Compound  Symmetry  Theory  Heat of formation [eV per atom]
GeIrO$_4$  No. 14  HSE  -1.23
Rb$_2$CuPd$_2$S$_4$  No. 6  r²SCAN+rVV10  -0.78
Hf$_2$B  No. 12  r²SCAN  -0.47
Ca$_2$La$_3$Ge$_5$  No. 20  GGA-PBEsol  -0.79
Li$_{36}$Ni$_9$Ge$_2$O$_{31}$  No. 5  r²SCAN+U  -1.84
Mo2SiO7  P2  r²SCAN+rVV10  -2.37
RhSiSe$_3$Cl  No. 148  r²SCAN+rVV10  -0.66
Ca7B2  P4/mmm  r²SCAN  -0.10
RhSiSb  No. 4  r²SCAN+rVV10  -0.46
Mn-cordierite (Mn$_2$Al$_4$Si$_5$O$_{18}$)  -  r²SCAN+U  -3.08
Zn$_3$Sb$_2$As$_4$  No. 227  r²SCAN+rVV10  0.11
Sc$_3$MoN$_5$  No. 2  r²SCAN  -1.53
GeMoSe$_5$  No. 1  r²SCAN+rVV10  -0.40
Pb$_2$InGaTe$_5$  No. 36  r²SCAN+rVV10  -0.33
AgSiTe$_2$  No. 96  r²SCAN+rVV10  -0.10
FeHfTe$_2$  No. 156  r²SCAN  -0.54